Calculated properties

CaLa2CuAl3Ge2 [Amm2] by DFT-HSE06 → volume per atom 22.0 A^3/atom
Hf2Te2SeS7 [P1] by HSE06+D3(BJ) → theoretical band-gap energy 1.33 eV
LaLuPt2 [Amm2] by HISS → density of electronic states g(E) within roughly 0.2 eV on either side of the Fermi level 0.473 states/eV per atom, Fermi-surface average of vF 5.745 10⁵ m/s
CsAlSi [P63/mmc] by PET-OMAD-S (machine-learned potential) → elastic stiffness c44 11.28 GPa, Poisson's ratio (Hill) 0.228, speed of sound (longitudinal, polycrystalline) 4.125 km/s, transverse acoustic velocity vT in polycrystalline form 2.448 km/s, Debye temperature from elastic constants 254.9 K
HfTiNbSn [P4mm] by r2SCAN+SOC → density of electronic states g(E) within roughly 0.2 eV on either side of the Fermi level 0.660 states/eV per atom, Fermi-surface average of vF 3.872 10⁵ m/s
BeCdSnSiP4 [I-4] by DFT-r2SCAN → formation energy per atom -0.24 eV per atom
Mn4C5 [I4/m] by DFT (LDA) → density of electronic states g(E) within roughly 0.2 eV on either side of the Fermi level 0.932 states/eV per atom, spin polarisation near the Fermi level -22.66 %, maximum local spin moment 1.032 μB
InAl3PAs3 [Pmm2], at 4 GPa by GW (G₀W₀@PBEsol) → theoretical direct band gap 1.816 eV
RhPt2Sn [P4/mmm], +1.2% [110] uniaxial strain by DFT-PBEsol → lowest optical phonon frequency at Γ (imaginary shown as negative) 100.2 1/cm
zinc gallium oxide spinel by GFN1-xTB (tight binding) → volume per atom 11.7 A^3/atom
ordered ZrHfSi0.25Ge0.75 [I4mm] by DFT-r2SCAN → formation energy per atom -0.68 eV per atom
CaB2GeO6 [R-3] by DFT-PBEsol → static εr 9.3
ordered Mg0.25Hg0.25Zn0.5S [R3m] by optB88-vdW (remark: doubtful: it includes the strain energy of another functional's geometry) → formation energy per atom -0.91 eV per atom
Ba2GeS4 [Ama2] by DFT-PBEsol → static εr 11.6
BaSnZnSb2 [Cmc21], pressure: 2 GPa by DFT-r2SCAN (remark: without LO-TO splitting) → highest optical phonon frequency at Γ 158 1/cm
ZrMnPt [P4/nmm] by DFT-HSE06 (remark: not the ground state) → formation energy per atom -0.68 eV per atom